LaTeCl (Pnma)
functional: r2SCAN+rVV10
static dielectric constant ε_0: 16

TlPb2S2Br (C2/m)
functional: r2SCAN+rVV10
static dielectric constant ε_0: 36

Na2Tl2OBr2 (I4/mmm)
functional: r2SCAN+rVV10
static dielectric constant ε_0: 10

SrMgTaN3 (Cc)
functional: DFT-r2SCAN
static dielectric constant ε_0: 11

RaB2C2 (I4/mcm)
functional: DFT-r2SCAN
static dielectric constant ε_0: 23

NaAlO2 (I-42d)
functional: DFT-r2SCAN
static dielectric constant ε_0: 6

CsC2O2 (C2/m)
functional: r2SCAN+rVV10
static dielectric constant ε_0: 6

Y3O4Br (R-3m)
functional: DFT-r2SCAN
static dielectric constant ε_0: 22

Na3LiBe2F8 (C2/c)
functional: DFT-PBEsol
static dielectric constant ε_0: 9

Tl2BrCl (Fm-3m)
functional: r2SCAN+rVV10
static dielectric constant ε_0: 40

Mg2TiSiO6 (R3)
functional: DFT-r2SCAN
static dielectric constant ε_0: 14

titania (P2/m)
functional: DFT-r2SCAN
static dielectric constant ε_0: 198
measured: TiO2 (phase not stated): static permittivity 90 (ceramic, 293 K)

Na2TeO4 (Pbam)
functional: DFT-r2SCAN
static dielectric constant ε_0: 9

ζ-vanadia
functional: r2SCAN+rVV10
static dielectric constant ε_0: 21
measured: V2O5 (Pmmn): static permittivity 14

Cu3VTe2S2 (Cmm2)
functional: DFT-r2SCAN
static dielectric constant ε_0: 9

chalcopyrite copper aluminum telluride
functional: DFT-r2SCAN
static dielectric constant ε_0: 10